Calculated properties

crystal, symmetry, case, theory, remark, result, experiment
ZrTe2, "P-3m1, trigonal", "atomically thin sheet, 1L", PBE+D3(BJ), -, work function Φ 4.84 eV, -
Si2GeN4, "P1, triclinic", -, DFT (LDA), -, electron effective mass 0.50 m₀, -
AlGa3C2O2, "Pm, monoclinic", -, MACE-MPA-0 (machine-learned potential), doubtful: it includes the strain energy of another functional's geometry, Ga2CO–Al2CO mixing energy (R3m endmembers as reference) -66.55 meV atom⁻¹, -
SiGe, "I-4m2, tetragonal", "In dopant on a Si site (In_{Si}) (next to 2 Ge and 2 Si), 1 out of 15", DFT-r2SCAN, -, cell length a 3.957 angstrom; lattice parameter c 16.69 angstrom; mean dopant-site bond length (CN = 4) 2.566 angstrom; relative change in mean atomic volume 1.997 %, -
Cd3ZnTe2Se2, "Cmm2, orthorhombic", -, PBE+D3(BJ), -, calculated maximum gap around the Fermi energy 0.827 eV; calculated gap between the highest occupied and lowest unoccupied levels 0.827 eV, -
Janus PtSSe, -, "atomically thin sheet, 2L", DFT (LDA), doubtful, conduction band minimum below the vacuum level 5.57 eV, -
alpha-W, -, -, DFT (LDA), -, cell length a 3.143 angstrom, "a = 3.16 Å (bcc, 298 K)"
Ga3AlP4, "P-4m2, tetragonal", "As dopant on a P site (As_{P}) (next to 4 Ga), 1 out of 16", PET-OMat-S (machine-learned potential), -, substitutional energy 0.23 eV, -